DFT results

Compound	Space group	Functional	Result
ordered Zr2BSn0.5Ge0.5	P-6m2	DFT (PBEsol)	c33 225.7 GPa; c44 88.45 GPa; Poisson's ratio νH in the Hill approximation 0.228; polycrystalline longitudinal sound velocity 5.931 km/s; transverse acoustic velocity vT in polycrystalline form 3.519 km/s; Debye temperature from elastic constants 442.2 K
Ba2SCl2	P-3m1	rVV10	c33 42.28 GPa; c44 22.41 GPa; Poisson's ratio νH in the Hill approximation 0.324